Calculated properties

Task: estimate the HSE06 result for the v_O–Ge_Si pair in α-quartz SiO2 (μ_tot(q = +2) = 0 μB, μ_tot(q = +1) = 1 μB) (remark: one charge is never the lowest (negative U); an unsure charge correction; the carrier changes its orbital on the way; one vibration describes it poorly; such barriers missed their lab check, and real ones can be far lower).
Answer: classical barrier to hole trapping by the defect in charge state +1, from configuration-coordinate curves 0.01 eV and Marcus barrier for hole capture in charge state +1 0.01 eV